Computed values

crystal  system  theory  remark  silicon 2p binding energy minus its average over the interior of the Si layer [eV]  initial-state contribution to the Si 2p core-level shift relative to the mean line inside the Si [eV]  screening contribution to the Si 2p binding energy shift relative to the average in the interior of the Si layer [eV]
SiO<sub>2</sub> on (111) silicon  Si atom (bonded to 4 Si at 2.34 to 2.37 Å; 1.5 Å into the Si from the interface) in a stack  PBEsol ΔSCF on HSE06 geometries  atoms' shifts narrowly missed their lab check; one small model of the interface; the frozen core made Si's shifts 12% too large in test molecules  -0.21  -0.31  0.10